RuP (C2/m) | DFT-PBEsol | volume 13.4 Å³/atom
TiMn$_{2}$S$_{4}$ (No. 12), (010) slab, 8.2 Å thick layer | PET-OMat-S (machine-learned potential) | surface energy 0.54 J/m2
Sb$_{6}$SeTe$_{8}$, two-dimensional crystal | DFT-r2SCAN | lattice constant a 4.262 Å | lattice constant b 11.29 Å | height between the outermost atoms 7.363 Å
ordered Sn$_{0.0625}$Si$_{0.4375}$Ge$_{0.5}$ (No. 38), neutral V$_{Si}$ center (site 4 of 4), 32-atom cell, μ$_{i}$ = μ$_{i}$(pure element) | DFT (LDA) (remark: doubtful: it includes the strain energy of another functional's geometry) | formation energy 2.38 eV
CoIn5 (I4/mcm), (100) surface, 10.4 Å film | DFT-PBEsol | surface energy 0.68 J/m2
Pt$_{2}$MnSe$_{6}$ (No. 12) | rev-vdW-DF2+U | largest spin moment on one atom 3.804 μB
Sn6SiO8 (F-43m), Re substituting for Sn, 16.7% Re | DFT-HSE06 | theoretical widest gap near the Fermi level 0.613 eV | theoretical gap between filled and empty levels 0.000 eV
SnInSr$_{2}$ (No. 225), neutral In$_{Sn}$ center, 32-site supercell | DFT-PBEsol | density of states within about 0.4 eV of the Fermi level 0.569 states/eV per atom
Ti6Pb2O (P-3m1), Ge substituting for Pb, 1 in 6 | PBEsol+DMFT | largest lasting moment of a d shell in the paramagnet 0.317 μB | largest instantaneous moment of a d shell 1.676 μB
Ru3NiAl4 (Pmmm) | r2SCAN+SOC | density of states within about 0.4 eV of the Fermi level 0.518 states/eV per atom
Sn$_{4}$Cu$_{3}$PdSr$_{2}$ (No. 115) | DFT-HSE06 | density of states within about 0.4 eV of the Fermi level 0.368 states/eV per atom
MgBa$_{2}$As$_{2}$ (No. 72), C$_{As}$ center, 1 out of 12 | r2SCAN+D3(BJ) | net spin moment of the cell 1 μB
AlZn$_{2}$Y$_{2}$ (No. 127), (100) slab, 6.9 Å thick layer | WC | work function 2.20 eV
AlIn$_{2}$ScN$_{4}$ (No. 82), (100) slab, 4.8 Å thick layer | DFT-r2SCAN | surface energy 2.17 J/m2
Nb$_{2}$Se (No. 129) | HSE06+D3(BJ) | density of states within about 0.2 eV of the Fermi level 0.457 states/eV per atom
Ag$_{4}$CuSc (No. 160) | MS-PBEl (remark: doubtful: it includes the strain energy of another functional's geometry) | energy of mixing from ScCu5 and ScAg5 in the F-43m structure 1.808 meV/atom